PBEsol predicts that Ti2Mn (I4/mmm) has an E_f of -0.19 eV atom⁻¹.
PET-OMat-S (machine-learned potential) predicts that B19 WIr (Pmma) has an E_f of -0.30 eV atom⁻¹.